Calculated properties

PBE0-D3(BJ)/SMD//B3LYP-D4 gives Ge–Ge oxidation by H<sub>2</sub>O<sub>2</sub>(aq) in the GeH<sub>2</sub>(GeH<sub>3</sub>)-GeH<sub>3</sub> cluster model of Ge (one-step oxidation pathway at c<sub>etchant</sub> = 1 M, model with 3 additional explicit H₂O) (remark: this method missed its lab check; the change with temperature is unreliable; another saddle is lower in this method; ωB97M-V's barriers for Ge and SiGe are far above those from measured etch rates) a log10(k<sub>Eyring</sub>/s⁻¹) per bond at 80 °C with 1 mol/L etchant of -13.4.
HSE06 on r²SCAN geometries gives InAlP<sub>2</sub> (space group P-4m2) in which Si replaces 6.25% of the Al atoms (6.8×10²⁰ cm⁻³) (ordered alloy, periodic dopants in charge state q = 0, undoped lattice parameters from r2SCAN, w/o SOC) (remark: not checked against measurements; the sampled k-points may miss some valleys) a Fermi level position with respect to the conduction band edge (E<sub>F</sub> − E<sub>c</sub>) of 0.250 eV.
r²SCAN with a full core hole gives an O atom (of a hydroxyl; neighbours In at 2.12 Å (which has 5 O), Zn at 2.17 Å (5 O), In at 2.37 Å (6 O); H at 0.973 Å; 0.97 Å from the defect) at interstitial H (charge +1; as a hydroxyl; nearest metals Ga at 2.6 Å, Zn at 2.7 Å, In at 2.7 Å, In at 3.0 Å and In at 3.0 Å) in InGaZnO<sub>4</sub> quenched into the amorphous state at 270 K ps⁻¹ (1 eV smearing, energy calibration from the experimental ZnO peak position) (remark: not checked against measurements; a learned potential made the glass; includes a lasting rearrangement of the glass) an O K-edge XAS peak cross-section (1st of 3 peaks) of 1.36 Mb, an O K-edge XAS peak cross-section (peak 2 of 3) of 0.53 Mb and an O K-edge NEXAFS cross section at the 3rd of 3 maxima of 0.54 Mb.
optB88-vdW//rev-vdW-DF2 predicts that H<sub>2</sub>O* dissociation to OH* and H* on the Mo(110) surface with 2.3 preadsorbed EtCp ligands per nm² (cell cross-section 1.75 nm^2) (remark: not checked against measurements) has a ΔE<sub>rxn</sub> (species adsorbed separately) of -1.58 eV.
r²SCAN on HSE06 geometries predicts that an In substitutional on Ga paired with a Ca substitutional on Ga (In<sub>Ga</sub>–Ca<sub>Ga</sub>) in wurtzite GaN (charge 0, spin 1/2, about C1 symmetry, nucleus: N with 4 Ga at 1.92 to 1.96 Å, 2.88 Å from the atom with the most spin) (remark: in a test radical the isotropic part was over 25% off the all-electron value) has a ¹⁴N Fermi contact hyperfine constant of 4.83 MHz and a ¹⁴N anisotropic hyperfine constant b (A∥ = a + 2b) of 3.78 MHz.
RPBE gives Bi diffusion along the coincidence interface of Cu(111) with bcc Ta(110) (surface cell ratio 14:10, misorientation 10.2°, Ta strain ε1 = 3.1%, ε2 = -2.7%) (remark: the same calculation in r2SCAN missed its lab check; an idealized interface) a ΔE<sub>sub</sub> of Bi relative to the most stable Bi state there of 0.00 eV and a ΔE(Bi_Cu–V_Cu) vs. the lowest-energy Bi configuration there of 0.08 eV.
r²SCAN predicts that a Zn atom (neighbours O at 1.92, 1.98 and 2.08 Å; H at 1.75 Å; nearest metal Zn at 2.95 Å; 1.75 Å from the defect) at an O vacancy with one H 3.0 Å away (charge -1; as H on metal; the missing O was bonded to 2 Ga and 2 Zn; the metals nearest to the vacant site are Ga at 1.1 Å, Ga at 1.7 Å, Zn at 2.5 Å, Ga at 3.2 Å and Zn at 3.4 Å) in amorphous Ga-Zn oxide (Ga:Zn = 2:1) (remark: not checked against measurements; a learned potential made the glass; metals trap two of the electrons; includes a lasting rearrangement of the glass; without the cell's charged background, about 0.2 eV higher per unit of positive charge; with the core hole its sign may differ) has a ΔE<sub>B</sub>(Zn 1s, initial state) with respect to the pristine-film Zn average of 0.37 eV and a defect-induced initial-state shift in the Zn 1s binding energy of the same atom of 0.00 eV.
rev-vdW-DF2 predicts that an ordered monolayer of the phosphonic acid C11H25O3P (R-PO(OH)2 → RPO3H* + ½ H2, R = undecyl) on bare (111)-oriented silver surface (grafting density 3.97 molecules/nm², 2 per simulation cell) (remark: this kind of calculation missed its lab check; such changes were mostly too negative) has a ΔΦ of -0.50 eV.
r²SCAN+rVV10 gives a Br atom (in Br3Zr; bonded to Zr, and to Zr of the surface) of the adsorbed product of the step O-H* + ZrBr4 → O-ZrBr3* + HBr on monoclinic ZrO<sub>2</sub>(-111) hydroxylated to 4.5 bridged OH groups/nm² (adsorbed at a surface density of 0.75 × 10¹⁴ per cm²) (remark: the product may have lower forms) an internuclear distance of the bromine-zirconium bond of 2.86 angstrom, an interatomic distance of the Br-Zr bond (adsorbate to substrate) of 2.89 angstrom and a height z (z = 0 at the top heavy atom of the adsorbate-free surface) of 1.3 angstrom.
HSE06 gives C on Al's site next to Y on Al's site in alpha-Al2O3 (R-3c) (charge 0, spin 1/2, about C1 symmetry, nucleus: O with 1 C at 1.39 Å and 3 Al at 1.99 to 2.20 Å, 1.39 Å from the atom with the most spin) a spin-up minus spin-down p occupation in the atom's PAW sphere of 0.042 electrons.
rev-vdW-DF2 gives the reaction N2H4* → 2 NH2* on Ru(0001) precovered with 1.3 dmpd per nm² (1.59 nm² cell, dmpd: 2,4-dimethylpentadienyl) (remark: this method missed its lab check on clean surfaces' barriers) an E<sub>TS</sub> − E<sub>IS</sub>, with the adsorbed reactant as initial state of 0.27 eV and a reverse barrier height, E<sub>b</sub>,rev, from products at infinite separation on the surface of 2.01 eV.
HSE06//r²SCAN+rVV10 predicts that the removal of one surface atom as GeCl(g) on O/Cl-Ge(111) (one Cl atop every surface Ge, 2.4 O per nm²) (1.25 nm^2 surface supercell) (remark: not checked against measurements; a rebuilt layer, which a real surface needn't reach; an upper bound) has an E<sub>rem</sub>, lowest value among the sites found, any ligands sourced from the surface of 2.46 eV.
TASK on r²SCAN geometries gives lithium-doped ZnTe (F-43m) with a dopant concentration of 5.6×10²⁰ atoms/cm³ (3.12% of the zinc replaced) (ordered neutral dopants, r2SCAN+rVV10 lattice parameters of the pristine host, spin-orbit coupling neglected) (remark: not checked against measurements) a rigid-band E<sub>V</sub> − E<sub>F</sub> of the undoped host at the same hole density of 0.164 eV and a g(E<sub>F</sub>) of the undoped host in the rigid-band model at equal hole concentration of 5.1e+21 per eV per cm³.
rev-vdW-DF2 on r²SCAN+rVV10 geometries gives an isolated Pt atom on suspended defect-free single-layer 2H-MoS<sub>2</sub>, strained 6% biaxially in tension (remark: the same calculation in r2SCAN+rVV10 missed its lab check) a −ΔE<sub>ads</sub> at the most stable site, relative to the free atom of 3.49 eV and an E<sub>TS</sub> − E<sub>free</sub> atom for penetration through the sheet of -2.18 eV.
r²SCAN+rVV10 gives the band of the bend of OH bonded to two Hf (the 3rd highest in wavenumber of 5 such; 2 modes per cell) at the reacting site after the step O-H* + O-HfCl3* → (O)2HfCl2* + HCl (earlier: HfCl4 binds at O-H and loses Cl as HCl) on amorphous HfO<sub>2</sub> surface with 6.7 OH groups per nm² (supercell cross-section 1.2 nm²) (remark: such values missed their lab check in r2SCAN+rVV10; one small patch, and a learned potential made the glass; the product may have lower forms) an intensity-weighted average harmonic wavenumber of 795 1/cm and a harmonic freq. (deuterated, H → D) of 599 1/cm.
r²SCAN predicts that an O atom (bonded to 4 In; 2.85 Å from the defect) at an O vacancy with one H 3.4 Å away (charge -1; as H on metal; the missing O was bonded to 3 In and 1 Zn; the metals nearest to the vacant site are In at 1.7 Å, In at 2.0 Å, In at 2.4 Å, In at 2.5 Å and Zn at 3.7 Å) in amorphous In-Zn oxide (In:Zn = 5:1) (remark: not checked against measurements; a learned potential made the glass; the structure isn't a minimum in HSE06; it may ionize in a larger cell; metals trap two of the electrons, and in HSE06 such forms are almost never as stable as charge +1; without the cell's charged background, about 0.2 eV higher per unit of positive charge; with the core hole its sign may differ) has a ΔE<sub>B</sub>(O 1s, initial state) with respect to the pristine-film O average of 0.19 eV and a defect-induced initial-state shift in the O 1s binding energy of the same atom of 0.22 eV.
r²SCAN on HSE06 geometries gives a Ge substitutional on Y paired with a Ca substitutional on Y (Ge<sub>Y</sub>–Ca<sub>Y</sub>) in bixbyite Y<sub>2</sub>O<sub>3</sub> (charge +2, spin 1, on the Y site with 6 O at a mean 2.28 Å and the Y site with 6 O at a mean 2.28 Å, about C1 symmetry, nucleus: O with 4 Y at 2.20 to 2.36 Å, 2.76 Å from the atom with the most spin) (remark: in a test radical the isotropic part was over 25% off the all-electron value) an isotropic part of the ¹⁷O hyperfine tensor of -9.08 MHz and an anisotropic ¹⁷O hyperfine coupling constant b (A∥ = a + 2b) of -7.68 MHz.
PBEsol on HSE06 geometries gives an N vacancy (charge +3; 1.2 Å into the amorphous Si3N4 from the interface at the metal face (0001) of Al0.25Ga0.75N; nearest its centre are Si at 2.1 Å, Ga at 2.3 Å and N at 2.5 Å) in a stack of Si<sub>3</sub>N<sub>4</sub> on polar Al<sub>0.25</sub>Ga<sub>0.75</sub>N surfaces (remark: atoms' shifts narrowly missed their lab check; one small model of the interface) an initial-state contribution to the defect-induced Si 2p binding-energy shift of an atom 2.1 Å from the defect's center of 1.94 eV, an initial-state contribution to the defect-induced Ga 2p binding-energy shift of an atom 2.3 Å from the defect's center of 1.95 eV, an initial-state contribution to the defect-induced N 1s binding-energy shift of an atom 2.5 Å from the defect's center of 2.10 eV, an initial-state contribution to the defect-induced N 1s binding-energy shift of an atom 2.6 Å from the defect's center of 2.00 eV, an initial-state contribution to the defect-induced Si 2p binding-energy shift of an atom 2.9 Å from the defect's center of 1.98 eV and a defect-induced ΔE<sub>B</sub>(N 1s) (initial state, one atom 2.9 Å from the defect center, lower of 2 distinct values there) of 1.20 eV.
PBEsol on r²SCAN geometries gives interstitially incorporated Ir in amorphous LaAlO<sub>3</sub> (charge +1, Fermi level at the gap centre, ⟨lowest-energy site⟩ averaged over the simulation cells) (remark: not checked against measurements; a learned potential made the glass) a solution energy with bulk iridium as the reference state of 2.89 eV and an E<sub>sol</sub> (ref. free Ir atom) of -5.48 eV.
r²SCAN predicts that the MnP-type NiSi(010) / 4 atomic planes of rock-salt TiN(001) / MnP-type NiSi(010) junction (listed from the bottom up, matched at 5:16:5 surface cells, strained by up to 3%, each crystal's close-packed rows turned from the last one's by 3° then 3°) (remark: an idealized interface; a lead's crystal is distorted beside the interface; a lower structure may exist) has an area-normalized net Bader charge of the bottom NiSi slab of 0.0 e/nm², a net sheet charge density of the TiN (Bader partitioning) of 0.0 e/nm² and a net Bader charge per area of the upper NiSi of 0.1 e/nm².
rev-vdW-DF2 predicts that the reaction Rh(EtCp)(chd)* → Rh(EtCp)* + chd* on Rh(111) precovered with 7.6 O per nm² (1.57 nm² cell, chd: 1,3-cyclohexadiene) (remark: this method missed its lab check on clean surfaces' barriers; the layer has a lower arrangement that the search missed; counts from the reactant's rearranged layer; the top may be too high, as its layer is in a higher form than the reactant's; the search may have missed a lower arrangement of the layer; DFT didn't follow the whole path; it binds differently on the clean surface) has a transition-state destabilization relative to the clean surface, both energies referenced to the gas (positive = less stable) of -0.97 eV.
RPBE on r²SCAN+rVV10 geometries predicts that a short-circuited CoSi<sub>2</sub>(111)/Al<sub>0.86</sub>B<sub>0.14</sub>N(0001)/CoSi<sub>2</sub>(111) capacitor with a wurtzite film and Si-terminated electrodes (8 cation monolayers, zigzag cation ordering, C1 (fluorite) CoSi<sub>2</sub> electrodes strained to the film's in-plane lattice, abrupt single-domain) (remark: the same calculation in HSE06 missed its lab check; the electrode is strained by up to 7.1%; an electrode reconstructed) has an electron Schottky barrier height with polarization pointing away from the interface of 2.37 eV, an electron barrier height for polarization directed toward the interface of 2.64 eV, a p-type Schottky barrier with polarisation pointing away from the interface of 2.21 eV and a hole Schottky barrier height with polarization pointing toward the interface of 1.94 eV.
RPBE on r²SCAN geometries gives Be diffusion by exchange with a vacancy in Ti<sub>5</sub>Si<sub>3</sub> (No. 193) (substituting for Ti, as a complex with a vacant Ti site) (remark: not checked against measurements) a vacancy–solute binding energy, positive for attraction of 0.07 eV.
DD-r²SCAN predicts that B on Si's site next to Hf on Si's site in β-Si3N4 (P63/m) (in its lowest form at each charge) (remark: the supercell may bias an open shell's anisotropy; not checked against measurements) has a slope of the defect formation energy versus biaxial strain in the (001) plane (tensile positive) for charge state 0 of -146 meV/%, a rate of change of the formation energy with uniaxial-stress tensile strain along [100], q = 0, lowest value over orientations of -143 meV/% and a rate of change of the formation energy with uniaxial-stress tensile strain along [100], q = 0, highest value over orientations of 18 meV/%.
r²SCAN gives an O atom (bonded to 1 In and 3 Zn; 3.51 Å from the defect) at an O vacancy holding one H (charge -1; as H on metal; the missing O was bonded to 1 In and 3 Zn; nearest metals Zn at 1.9 Å, Zn at 2.0 Å, Zn at 2.1 Å, In at 2.2 Å and Zn at 3.1 Å) in a-InZnO (In:Zn = 1:3) (remark: not checked against measurements; a learned potential made the glass; it may ionize in a larger cell; metals trap two of the electrons, and in HSE06 such forms are almost never as stable as charge +1; without the cell's charged background, about 0.2 eV higher per unit of positive charge; with the core hole its sign may differ) a ΔE<sub>B</sub>(O 1s, initial state) with respect to the pristine-film O average of -0.32 eV and a defect-induced initial-state shift in the O 1s binding energy of the same atom of -0.15 eV.
TASK on r²SCAN geometries predicts that In2O3 (Ia-3) with H on 1.04% of the O sites (4.8×10²⁰ cm⁻³) (periodic array of neutral dopants, at the undoped r2SCAN lattice, no spin-orbit coupling) (remark: not checked against measurements) has a Fermi level position with respect to the conduction band edge (E<sub>F</sub> − E<sub>c</sub>) of 0.707 eV.
HSE06-D3(BJ)//r²SCAN+rVV10 with a CCSD(T) cluster correction predicts that the reaction O-Sn(NMe2)(OH)2* + H2O → O-Sn(OH)3* + HNMe2 (co-reactant's ligand exchange; following O-H* + Sn(NMe2)4 → O-Sn(NMe2)3* + HNMe2 and then O-Sn(NMe2)3* + H2O → O-Sn(NMe2)2(OH)* + HNMe2 and then O-Sn(NMe2)2(OH)* + H2O → O-Sn(NMe2)(OH)2* + HNMe2; the grafted Sn is bonded to one O of the surface) on α-cristobalite SiO<sub>2</sub>(101) slab with 4.9 single Si–OH groups per square nanometer of surface (slab area 1.63 nm² per cell) (remark: not checked against measurements) has an energy change on reactant adsorption (adsorbed minus separated) of -0.63 eV, an energy of reaction ΔE<sub>r</sub> (reactants and products both separated) of -0.01 eV, a relative energy of the adsorbed product state before desorption (separated reactants = 0) of -1.30 eV and a desorption energy of the gas-phase product of 1.30 eV.
optB88-vdW//rev-vdW-DF2 predicts that the step CH<sub>2</sub>N* → HCN* + H* on Si-precovered CsCl-type RuSi(110) (Ru/Si termination, 14.4 Si nm⁻²) (cell cross-section 0.97 nm^2) (remark: the same calculation in rev-vdW-DF2 missed its lab check on clean surfaces' barriers; the surface itself rearranges) has a reverse barrier height, E<sub>b</sub>,rev, from products at infinite separation on the surface of 1.24 eV.
r²SCAN ΔSCF on r²SCAN+rVV10 geometries gives a C atom (bonded to 3 H and N; C-N 1.49 Å; one of 2 alike) of intact adsorbed Hf(NMe2)4 on Cl-terminated Si<sub>0.5</sub>Ge<sub>0.5</sub>(100)-(2×1) (one Cl per dimer atom) (adsorbed at a surface density of 0.82 × 10¹⁴ per cm²) (remark: not checked against measurements; one random arrangement of the alloy; at best metastable, as a reacted form is lower) a core-level shift of C 1s, referenced to C bonded to 3 H and N in isolated Hf(NMe2)4, mean of 8 such atoms of 0.16 eV, an initial state contribution to the C 1s XPS shift relative to C bonded to 3 H and N in Hf(NMe2)4 vapour, mean of 8 such atoms of 1.91 eV and a ΔE<sub>FS</sub>(C 1s) vs. ⟨C(3 H, N)⟩ over 8 atoms in Hf(NMe2)4(g) of -1.75 eV.
vdW-DF2 gives Ta(NMe2)5 adsorbed on bare TiN(111), ending in Ti (molecular adsorption, coverage 0.68 nm⁻²) (remark: the same calculation in r2SCAN+rVV10 missed its lab check; at best metastable, as a reacted form is lower in r2SCAN+rVV10) an E<sub>ads</sub> (negative for stable adsorption) of -0.71 eV.
r²SCAN gives an O atom (bonded to 4 Zn; 3.32 Å from the defect) at an O vacancy (charge +2; the missing O was bonded to 1 Ga and 2 Zn; nearest metals Ga at 2.4 Å, Zn at 2.7 Å, Zn at 2.7 Å, Zn at 2.7 Å and Zn at 2.8 Å) in a-GaZnO (Ga:Zn = 1:5) (remark: such values missed their lab check; a learned potential made the glass; the sign means little, as η is near 1) a C_Q (e²qQ/h) of ¹⁷O of 1.48 MHz and an asymmetry η<sub>Q</sub> of the quadrupole coupling tensor of 0.92.
BEEF-vdW + harmonic transition-state theory on rescaled rev-vdW-DF2 geometries and vibrations gives H diffusing outward at the Mo/Si-terminated (110) surface of MoSi<sub>2</sub> in its tetragonal form (absorbed H (up to 2.15 Å deep) to adsorbed, each in its lowest-energy site, 1.9 atoms/nm², over-barrier hopping only) (remark: not checked against measurements) a log₁₀[k(200 °C)/s⁻¹] of 11.1, a log₁₀[k(300 °C)/s⁻¹] of 11.5 and a log₁₀[k(400 °C)/s⁻¹] of 11.7.